First-principles data

Crystal & Space group & Case & Theory & Remark & Result \\
\hline
trigonal ordered CsVI1.5Br1.5 & P-3m1 & (2,2) superlattice & PET-OMat-S+D3(BJ) (machine-learned potential) & not the ground state & bulk modulus B0 16 GPa \\
MoSeTe & - & isolated sheet, 2L, parallel, top-layer Te over bottom-layer Mo & PBE+D3(BJ) & - & length of lattice vector a 3.393 Å; mean nearest-neighbor separation 2.599 Å; height difference Δz between the highest and lowest atoms 10.13 Å; spacing d between monolayer centers in the bilayer 6.638 Å \\
monoclinic palladium nickel selenide (PdNiSe4) & P2/m & - & PET-OMat-S (machine-learned potential) & - & ΔHf -0.28 eV atom⁻¹ \\
Mg2Zn2S3Te & Pmm2 & - & PET-MAD-S 1.6+D3(BJ) (machine-learned potential) & - & ΔHf -1.20 eV atom⁻¹ \\
MnNiSTe & P3m1 & - & HSE03 & doubtful & largest local magnetic moment (spin contribution) 4.291 μ_B \\
Sn2Si2CGe3 & Pmm2 & - & r2SCAN & - & length of lattice vector a 3.931 Å; unit cell dimension b 7.798 Å; unit-cell parameter c 5.557 Å; ρ 5.103 g/cc; mean nearest-neighbor separation 2.249 Å; mean bond length at the Sn site for 2-fold coordination 2.434 Å \\
NbS2 & - & sheet, two layers, turned 180°, S over S & LDA & - & D(E) averaged from about 0.2 eV below to about 0.2 eV above EF 0.843 states/eV per atom; interlayer binding energy of the bilayer 0.223 J m⁻² \\
hexagonal ordered Zr0.5Ti0.5 & P-6m2 & (3,3) superlattice & AM05 & - & theoretical band gap 0.00 eV \\
Al2Ga2N2PAs & Pm & 1 + 1 superlattice & rVV10 & - & D(E) averaged from about 0.4 eV below to about 0.4 eV above EF 0.106 states/eV per atom \\
monoclinic strontium magnesium zinc nitride (SrMgZnN2) & P2/m & (1,1) superlattice & PET-OMat-S (machine-learned potential) & - & ΔHf -0.55 eV atom⁻¹ \\
Pb4MnFeSe4Te2 & P3m1 & 2 + 2 superlattice & PBEsol & - & ρ 8.039 g/cc; mean nearest-neighbor separation 2.878 Å; length of lattice vector a 4.154 Å; unit-cell parameter c 41.76 Å; mean bond length at the Mn site for 6-fold coordination 2.799 Å; mean bond length at the Fe site for 6-fold coordination 2.743 Å \\
CdMgZn2Se4 & P3m1 & - & PBEsol & - & harmonic mean of the directional hole effective masses 0.306 m₀; Voigt–Reuss–Hill shear modulus 19.50 GPa; VRH Young's modulus 52.38 GPa; elastic tensor component C11 81.88 GPa; elastic tensor component C12 43.95 GPa; elastic tensor component C13 37.62 GPa \\
Bi2Te2S & - & isolated sheet, parallel bilayer, Te-on-Te stacking & PET-MAD-S 1.6+D3(BJ) (machine-learned potential) & - & interlayer binding energy of the bilayer 0.185 J m⁻² \\
hexagonal tantalum vanadium nitride (Ta2VN3) & P-6 & - & PBE & - & theoretical band gap 0.00 eV \\
TaZrNbN3 & P3m1 & - & PBE & - & D(E) averaged from about 0.4 eV below to about 0.4 eV above EF 0.409 states/eV per atom \\
tin sulfide (SnS2) & - & isolated sheet, parallel bilayer, S-on-S stacking & HSEsol & - & electron affinity 5.13 eV \\